Crystal; Symmetry; Case; Theory; Remark; Surface energy [J/m2]
berlinite-type boron phosphate; -; (10-10) surface plane; r²SCAN; -; 1.07
Bi1 Mg1 O3; R3; (2-1-13) surface plane; r²SCAN; may be polar; 0.66
B1 Fe4 Lu1; P6/mmm; (11-23) surface plane; r²SCAN; -; 2.47
ordered MgSe0.8S0.2; Immm; (103) surface plane; r²SCAN; -; 0.51
Ir1 Sb1 Se4; C2/m; (100) surface plane; r2SCAN+rVV10; -; 0.16
La2 Sr1 Te4; I-42d; (100) surface plane; r2SCAN+rVV10; -; 0.65
Ca1 Pd6 Sb4; P-6m2; (10-12) surface plane; r²SCAN; -; 0.83
Zr3Zn3N; Fd-3m; (110) surface; r²SCAN; -; 1.93
Nb3P; I-4; (310) surface; r²SCAN; -; 2.29
pyrite-type platinum diantimonide; Pa-3; (211) surface plane; r²SCAN; -; 1.11
TaZnAl; Cmcm; (100) surface; r²SCAN; -; 2.24
Pr2Ni7; R-3m; (0001) surface; r²SCAN; -; 1.23